formula & space group & theory & remark & bulk over shear modulus & longitudinal sound speed [km/s] & transverse sound speed [km/s] & mean sound speed [km/s] & Debye temperature [K] & minimum lattice thermal conductivity [W/(m K)] \\
\hline
rubidium molybdenyl iodate (RbMoO₃(IO₃)) & Pna2₁ & r2SCAN & - & 1.87 & 3.65 & 2.04 & 2.27 & 266 & 0.67 \\
C₃H₆KNO₅ & P2₁/c & r2SCAN+rVV10 & - & 2.44 & 4.66 & 2.40 & 2.68 & 375 & 1.2 \\
C₁₄H₃₂Gd₂O₂₈ & P1̄ & r2SCAN+rVV10 & - & 1.95 & 4.86 & 2.68 & 2.99 & 435 & 1.4 \\
Al2VO(BO3)2 & R32 & r2SCAN+U & - & 2.55 & 8.13 & 4.13 & 4.62 & 600 & 1.7 \\
ordered Cd₀.₅Zn₀.₅Te & R3m & r2SCAN+rVV10 & - & 2.59 & 3.49 & 1.76 & 1.98 & 187 & 0.39 \\
Ge₂Ni₄Sc₃Si₂ & Immm & r2SCAN & metallic, and in good metals electrons carry most of the heat & 1.51 & 6.76 & 4.01 & 4.44 & 543 & 1.4 \\
ZnMn3O7·3H2O & R-3 & r2SCAN+U+rVV10 & - & 1.97 & 6.29 & 3.46 & 3.85 & 566 & 1.8 \\
InPtY₄ & F4̄3m & r2SCAN & metallic, and in good metals electrons carry most of the heat & 2.30 & 3.93 & 2.06 & 2.31 & 228 & 0.50 \\
CaLa2Ni4Al2 & C2/m & r2SCAN & metallic, and in good metals electrons carry most of the heat & 3.22 & 4.36 & 2.04 & 2.30 & 254 & 0.65 \\
CeCs₂La₂Se₆ & C2/m & r2SCAN+rVV10 & - & 1.87 & 3.23 & 1.81 & 2.01 & 179 & 0.34 \\
K₂Te₃U & C2/m & r2SCAN+rVV10 & - & 1.75 & 2.94 & 1.68 & 1.86 & 166 & 0.31 \\
CuFeLa₂N & P4/mmm & r2SCAN & metallic, and in good metals electrons carry most of the heat & 2.15 & 4.59 & 2.46 & 2.75 & 300 & 0.71 \\
GeHfMn & P4/nmm & r2SCAN & metallic, and in good metals electrons carry most of the heat & 1.00 & 4.33 & 2.83 & 3.11 & 361 & 0.85 \\
ZnGa2S4 & P-42m & r2SCAN & - & 1.67 & 5.24 & 3.02 & 3.36 & 364 & 0.83 \\
Zr2IrAl & P21/m & r2SCAN & metallic, and in good metals electrons carry most of the heat & 2.93 & 4.65 & 2.25 & 2.53 & 282 & 0.71 \\
C₁₂H₁₀BrCuN₆ & P1̄ & r2SCAN+rVV10 & - & 2.39 & 3.68 & 1.90 & 2.13 & 292 & 0.88 \\
Nb14RuPt & Cmmm & r2SCAN & metallic, and in good metals electrons carry most of the heat & 3.81 & 5.24 & 2.31 & 2.61 & 299 & 0.82 \\
HfZrMnSi2 & C2/m & r2SCAN & metallic, and in good metals electrons carry most of the heat & 1.43 & 5.89 & 3.54 & 3.92 & 458 & 1.1 \\
BPd₄Pt₂Y₂ & P4/mmm & r2SCAN & metallic, and in good metals electrons carry most of the heat & 4.12 & 4.26 & 1.82 & 2.06 & 242 & 0.68 \\
SrCo3(PO4)3 & Imma & r2SCAN+U & - & 2.03 & 6.92 & 3.77 & 4.21 & 550 & 1.5 \\
Zr2ZnSi & Amm2 & r2SCAN & metallic, and in good metals electrons carry most of the heat & 1.58 & 6.24 & 3.66 & 4.05 & 457 & 1.1 \\
Ag₂Ba₂Te₃ & C2/m & r2SCAN+rVV10 & - & 2.18 & 3.12 & 1.67 & 1.86 & 173 & 0.35 \\
CsKPdBr4 & Pmmm & r2SCAN+rVV10 & - & 1.83 & 2.44 & 1.37 & 1.53 & 137 & 0.26 \\
Rh₆Si₄Y & P6̄m2 & r2SCAN & metallic, and in good metals electrons carry most of the heat & 2.24 & 6.39 & 3.38 & 3.78 & 463 & 1.2 \\
Hf₂Ni₃Sn₂ & R3m & r2SCAN & metallic, and in good metals electrons carry most of the heat & 2.63 & 4.54 & 2.28 & 2.56 & 298 & 0.78 \\
In₂Sc₃ & R3̄m & r2SCAN & metallic, and in good metals electrons carry most of the heat & 1.71 & 4.87 & 2.79 & 3.10 & 325 & 0.72 \\
CaGe₂N₄Sr & I4̄ & r2SCAN & - & 2.00 & 6.43 & 3.53 & 3.93 & 489 & 1.3 \\
AuPt₂Ti₃ & P4/mmm & r2SCAN & metallic, and in good metals electrons carry most of the heat & 2.27 & 4.83 & 2.54 & 2.84 & 337 & 0.87 \\
FeNi3Ga2 & P-3m1 & r2SCAN & metallic, and in good metals electrons carry most of the heat & 4.98 & 5.13 & 2.04 & 2.31 & 303 & 0.99 \\
Au₆Mg₅ & Immm & r2SCAN & metallic, and in good metals electrons carry most of the heat & 3.43 & 3.36 & 1.54 & 1.74 & 197 & 0.52 \\
I₃OW & P4₂/mnm & r2SCAN+U+rVV10 & - & 1.51 & 2.96 & 1.76 & 1.95 & 185 & 0.37 \\
Al₃CuNb₂ & P6₃/mmc & r2SCAN & metallic, and in good metals electrons carry most of the heat & 1.34 & 7.32 & 4.48 & 4.95 & 596 & 1.5 \\